Calculated properties

PBEsol on r2SCAN+rVV10 geometries run on freestanding ZrO2 membrane with (011) faces and 8 cation layers, derived from the monoclinic P21/c polymorph, at +1.5% biaxial strain, bare (remark: not checked against measurements) finished: surface energy (mean of both faces, relative to the equally strained crystal) = 1.43 J/m², energy relative to the bulk monoclinic (P21/c) phase without strain = 452.9 meV per cation, energy of the equally strained crystal that it was cut from relative to the bulk monoclinic (P21/c) phase without strain = 16.5 meV per cation, magnitude of the difference between its faces' vacuum levels = 0.00 eV
LDA on r2SCAN+rVV10 geometries run on substrate-free ultrathin HfO2 film (polar orthorhombic Pmn21 parent phase, (110) orientation, 5 cation layers), indexed on a 3.4 × 5.1 × 3.8 Å cell, at +3% biaxial strain, bare (remark: not checked against measurements) finished: surface energy (mean of both faces, relative to the equally strained crystal) = 1.65 J/m², energy relative to the bulk monoclinic (P21/c) phase without strain = 708.3 meV per cation, energy of the equally strained crystal that it was cut from relative to the bulk monoclinic (P21/c) phase without strain = 197.5 meV per cation, magnitude of the difference between its faces' vacuum levels = 0.01 eV
PBEsol on r2SCAN+rVV10 geometries run on freestanding Hf0.5Zr0.5O2 membrane with (010) faces and 6 cation layers, derived from the monoclinic P21/c polymorph, Hf and Zr in alternate planes, with 1 H2O taken up on each face per 27 Å² cell (remark: the same calculation in r2SCAN+rVV10 missed its lab check) finished: surface energy (mean of both faces, relative to the crystal and free H2O at 0 K) = 0.60 J/m², energy change from the bare film (per H2O taken up, negative if favorable) = -1.325 eV
LDA on r2SCAN+rVV10 geometries run on a free-standing (100) film of 6 cation layers cut from rutile (P42/mnm) TiO2, in-plane lattice relaxed, with areas as cut, bare (remark: not checked against measurements) finished: surface energy (mean of both faces) = 1.04 J/m², magnitude of the difference between its faces' vacuum levels = 0.01 eV
r2SCAN+rVV10 run on freestanding (110)-oriented rutile GeO2 (P42/mnm) film 4 cation layers thick, in-plane lattice relaxed, with areas as cut, bare (remark: not checked against measurements) finished: surface energy (mean of both faces) = 1.38 J/m², energy relative to the bulk rutile (P42/mnm) phase = 385.0 meV per cation, magnitude of the difference between its faces' vacuum levels = 0.00 eV